{"compound": "TiMo2S6", "space_group": "P-31m", "method": "r²SCAN+rVV10", "density of states within about 0.2 eV of the Fermi energy [states/eV per atom]": 0.472}
{"compound": "MnFe5Al4", "space_group": "P4/mmm", "method": "PBEsol", "density of states within about 0.2 eV of the Fermi energy [states/eV per atom]": 1.100, "spin polarisation near the Fermi level [%]": -17.19, "maximum local spin moment [μB]": 1.819}
{"compound": "Sc6In2CN", "space_group": "P4/mmm", "system": "[110], [001] shear strain component = +1.5%", "method": "r2SCAN", "density of states within about 0.2 eV of the Fermi energy [states/eV per atom]": 0.370, "E_strain [meV atom⁻¹]": 1.145, "σ_shear [GPa]": 1.338}
{"compound": "VGe2", "space_group": "Fddd", "method": "r²SCAN-L", "density of states within about 0.2 eV of the Fermi energy [states/eV per atom]": 0.679}
{"compound": "SrCuMnGe2", "space_group": "I-4m2", "system": "+3% uniaxial strain along [001]", "method": "PBEsol", "density of states within about 0.2 eV of the Fermi energy [states/eV per atom]": 0.550, "spin polarisation near the Fermi level [%]": -4.72, "maximum local spin moment [μB]": 3.148, "magnetocrystalline anisotropy energy (positive for an easy axis) [meV atom⁻¹]": -0.011, "MAE per unit volume (positive for easy-axis anisotropy) [MJ/m³]": -0.096, "element-resolved orbital moment for the most magnetic element [μB]": 0.013}
{"compound": "Ni7Sn", "space_group": "P-6m2", "system": "in the Ni7Ge lattice", "method": "HSE06", "remark": "doubtful: a control may not isolate what it is meant to, or may not be quite as described", "density of states within about 0.2 eV of the Fermi energy [states/eV per atom]": 0.267, "spin polarisation near the Fermi level [%]": -15.34, "maximum local spin moment [μB]": 1.060}
{"compound": "Cd2PtSn", "space_group": "Cmc21", "system": "in the Mg2PtSn lattice", "method": "PBEsol", "density of states within about 0.2 eV of the Fermi energy [states/eV per atom]": 0.371}
{"compound": "La2Ru2CPb2", "space_group": "C2/m", "system": "at 2 GPa", "method": "AM05", "density of states within about 0.2 eV of the Fermi energy [states/eV per atom]": 0.586}
{"compound": "Pd6Si", "space_group": "P4/mmm", "system": "under 4 GPa", "method": "M06-SX", "density of states within about 0.2 eV of the Fermi energy [states/eV per atom]": 0.208}
{"compound": "Ti2TaOs", "space_group": "P4/mmm", "method": "LAK", "density of states within about 0.2 eV of the Fermi energy [states/eV per atom]": 0.858, "mean carrier speed at the Fermi energy [10⁵ m/s]": 3.791}
{"compound": "La2RuAlO6", "space_group": "R-3", "method": "LDA", "density of states within about 0.2 eV of the Fermi energy [states/eV per atom]": 0.504, "spin polarisation near the Fermi level [%]": -69.67, "maximum local spin moment [μB]": 0.613}
{"compound": "TiTaV2O6", "space_group": "R3", "method": "WC", "density of states within about 0.2 eV of the Fermi energy [states/eV per atom]": 0.706, "spin polarisation near the Fermi level [%]": 31.88, "maximum local spin moment [μB]": 1.891}
{"compound": "La6CoSn2", "space_group": "P-62m", "system": "-1.5% equibiaxial strain in (0001)", "method": "r2SCAN", "density of states within about 0.2 eV of the Fermi energy [states/eV per atom]": 1.226, "E_strain [meV atom⁻¹]": 3.070, "average of the two in-plane principal stresses (tension taken as positive) [GPa]": -1.110}
{"compound": "Mg3Y3RhAgZn", "space_group": "P-6", "method": "LDA", "remark": "doubtful", "density of states within about 0.2 eV of the Fermi energy [states/eV per atom]": 0.808}
{"compound": "Rh8Au", "space_group": "I4/mmm", "system": "-1% equibiaxial strain in (001)", "method": "r2SCAN", "density of states within about 0.2 eV of the Fermi energy [states/eV per atom]": 1.522, "average of the two in-plane principal stresses (tension taken as positive) [GPa]": -4.144}
{"compound": "Cu3InSe6", "space_group": "Cmmm", "method": "PBEsol", "density of states within about 0.2 eV of the Fermi energy [states/eV per atom]": 0.696}
{"compound": "Cr3Rh4", "space_group": "I4/mmm", "system": "+3% equibiaxial strain in (001)", "method": "PBEsol", "density of states within about 0.2 eV of the Fermi energy [states/eV per atom]": 1.155, "average of the two in-plane principal stresses (tension taken as positive) [GPa]": 11.01}
{"compound": "Ti2HfIr2CoAl2", "space_group": "P-4m2", "method": "PBEsol+SOC", "density of states within about 0.2 eV of the Fermi energy [states/eV per atom]": 0.696}
{"compound": "ZnV2Se4", "space_group": "C2/m", "system": "+1.5% biaxial strain in the (001) plane", "method": "BEEF-vdW", "density of states within about 0.2 eV of the Fermi energy [states/eV per atom]": 0.497}
{"compound": "MgTiCdGa", "space_group": "Pmmm", "system": "in the MgTiZnGa lattice", "method": "r2SCAN", "density of states within about 0.2 eV of the Fermi energy [states/eV per atom]": 0.411, "mean carrier speed at the Fermi energy [10⁵ m/s]": 4.673, "arithmetic mean of the Voigt and Reuss shear moduli [GPa]": 70.72, "Young's modulus E in the Hill approximation [GPa]": 180.4, "VRH Poisson's ratio": 0.276, "longitudinal wave velocity of the polycrystalline aggregate [km s⁻¹]": 5.886}
{"compound": "Ba2CuO3", "space_group": "Immm", "system": "-0.8% equibiaxial strain in (001)", "method": "LDA", "density of states within about 0.2 eV of the Fermi energy [states/eV per atom]": 0.119}
{"compound": "RhNi3Cu4", "space_group": "I4/mmm", "system": "at 10 GPa", "method": "r²SCAN+rVV10", "density of states within about 0.2 eV of the Fermi energy [states/eV per atom]": 1.132, "spin polarisation near the Fermi level [%]": -68.75, "maximum local spin moment [μB]": 0.672}
{"compound": "Cu4ZnAl", "space_group": "C2/m", "method": "r2SCAN", "remark": "doubtful: it relaxed to a cell whose proportions differ from the given one's by over 8%", "density of states within about 0.2 eV of the Fermi energy [states/eV per atom]": 0.251, "arithmetic mean of the Voigt and Reuss shear moduli [GPa]": 42.34, "Young's modulus E in the Hill approximation [GPa]": 115.7, "VRH Poisson's ratio": 0.367, "longitudinal wave velocity of the polycrystalline aggregate [km s⁻¹]": 5.061, "transverse sound velocity v_t of the polycrystalline aggregate [km s⁻¹]": 2.322}
{"compound": "TaAg8", "space_group": "I4/mmm", "method": "mTASK", "density of states within about 0.2 eV of the Fermi energy [states/eV per atom]": 0.530}